| crystal | symmetry | theory | effective mass m_n* for electrons 4° away from the a axis [m_e] |
|---|---|---|---|
| Cr3Li4O16Sn2V3 | #1 | r²SCAN+U | 16 |